Computed values

r2SCAN+rVV10 predicts that KPbBiSe3 (space group P21/m) has a conduction-band effective mass along b of 0.15 m_e, an electron effective mass at 15° from [101] of 0.20 m_e and an effective mass m_n* for electrons 21° away from the a axis of 1.8 m_e.

r2SCAN+rVV10 gives La2Se3 (space group P-3m1) a m_e* (∥ ab) of 1.1 m_e and an electron mass parallel to the c-axis of 0.53 m_e.